First-principles data

G0W0@ωB97X-D3(BJ)//ωB97X-D3(BJ) run on gaseous SiH3(NsBu2), name: (di-sec-butylamino)silane (DSBAS) finished: EB of occupied level 7 (numbered from the HOMO, degenerate levels grouped) = 12.9 eV, EB of occupied level 8 (numbered from the HOMO, degenerate levels grouped) = 13.3 eV, EB of occupied level 9 (numbered from the HOMO, degenerate levels grouped) = 13.8 eV, EB of occupied level 10 (numbered from the HOMO, degenerate levels grouped) = 14.3 eV, EB of occupied level 11 (numbered from the HOMO, degenerate levels grouped) = 14.7 eV, EB of occupied level 12 (numbered from the HOMO, degenerate levels grouped) = 15.4 eV
G0W0@ωB97X-D3(BJ)//ωB97X-D3(BJ) run on gaseous BCl3(SMe2), name: trichloro(dimethyl sulfide)boron finished: EB of occupied level 7 (numbered from the HOMO, degenerate levels grouped) = 14.4 eV, EB of occupied level 8 (numbered from the HOMO, degenerate levels grouped) = 15.6 eV, EB of occupied level 9 (numbered from the HOMO, degenerate levels grouped) = 16.1 eV, EB of occupied level 10 (numbered from the HOMO, degenerate levels grouped) = 16.2 eV, EB of occupied level 11 (numbered from the HOMO, degenerate levels grouped) = 16.6 eV, EB of occupied level 12 (numbered from the HOMO, degenerate levels grouped) = 17.4 eV
G0W0@ωB97X-D3(BJ)//ωB97X-D3(BJ) run on gaseous BMe2(OCH2CF3), name: dimethyl(2,2,2-trifluoroethoxy)borane finished: EB of occupied level 7 (numbered from the HOMO, degenerate levels grouped) = 14.5 eV, EB of occupied level 8 (numbered from the HOMO, degenerate levels grouped) = 15.2 eV, EB of occupied level 9 (numbered from the HOMO, degenerate levels grouped) = 15.2 eV, EB of occupied level 10 (numbered from the HOMO, degenerate levels grouped) = 15.3 eV, EB of occupied level 11 (numbered from the HOMO, degenerate levels grouped) = 15.6 eV, EB of occupied level 12 (numbered from the HOMO, degenerate levels grouped) = 15.8 eV
G0W0@ωB97X-D3(BJ)//ωB97X-D3(BJ) run on gaseous TiCl3(acac), name: (acetylacetonato)trichlorotitanium (remark: not checked against measurements) finished: EB of occupied level 7 (numbered from the HOMO, degenerate levels grouped) = 12.0 eV, EB of occupied level 8 (numbered from the HOMO, degenerate levels grouped) = 12.4 eV, EB of occupied level 9 (numbered from the HOMO, degenerate levels grouped) = 12.4 eV, EB of occupied level 10 (numbered from the HOMO, degenerate levels grouped) = 12.7 eV, EB of occupied level 11 (numbered from the HOMO, degenerate levels grouped) = 12.8 eV, EB of occupied level 12 (numbered from the HOMO, degenerate levels grouped) = 13.6 eV
G0W0@ωB97X-D3(BJ)//ωB97X-D3(BJ) run on gaseous Zr(SH)4, name: tetrakis(sulfanyl)zirconium (remark: not checked against measurements) finished: EB of occupied level 7 (numbered from the HOMO, degenerate levels grouped) = 22.0 eV, EB of occupied level 8 (numbered from the HOMO, degenerate levels grouped) = 22.3 eV, EB of occupied level 9 (numbered from the HOMO, degenerate levels grouped) = 37.7 eV
G0W0@ωB97X-D3(BJ)//ωB97X-D3(BJ) run on gaseous NiHF, name: fluorohydridonickel (remark: not checked against measurements) finished: EB of occupied level 7 (numbered from the HOMO, degenerate levels grouped) = 13.4 eV, EB of occupied level 8 (numbered from the HOMO, degenerate levels grouped) = 14.5 eV, EB of occupied level 9 (numbered from the HOMO, degenerate levels grouped) = 14.6 eV, EB of occupied level 10 (numbered from the HOMO, degenerate levels grouped) = 14.8 eV, EB of occupied level 11 (numbered from the HOMO, degenerate levels grouped) = 15.4 eV, EB of occupied level 12 (numbered from the HOMO, degenerate levels grouped) = 15.5 eV
G0W0@ωB97X-D3(BJ)//ωB97X-D3(BJ) run on gaseous BiI2, name: bismuth diiodide (remark: not checked against measurements) finished: EB of occupied level 7 (numbered from the HOMO, degenerate levels grouped) = 11.1 eV, EB of occupied level 8 (numbered from the HOMO, degenerate levels grouped) = 11.5 eV, EB of occupied level 9 (numbered from the HOMO, degenerate levels grouped) = 17.6 eV, EB of occupied level 10 (numbered from the HOMO, degenerate levels grouped) = 18.3 eV, EB of occupied level 11 (numbered from the HOMO, degenerate levels grouped) = 20.9 eV, EB of occupied level 12 (numbered from the HOMO, degenerate levels grouped) = 21.9 eV
G0W0@ωB97X-D3(BJ)//ωB97X-D3(BJ) run on gaseous W(PF3)3, name: tris(trifluorophosphine)tungsten (remark: not checked against measurements) finished: EB of occupied level 7 (numbered from the HOMO, degenerate levels grouped) = 16.0 eV, EB of occupied level 8 (numbered from the HOMO, degenerate levels grouped) = 16.9 eV, EB of occupied level 9 (numbered from the HOMO, degenerate levels grouped) = 17.9 eV, EB of occupied level 10 (numbered from the HOMO, degenerate levels grouped) = 18.8 eV, EB of occupied level 11 (numbered from the HOMO, degenerate levels grouped) = 18.8 eV, EB of occupied level 12 (numbered from the HOMO, degenerate levels grouped) = 21.9 eV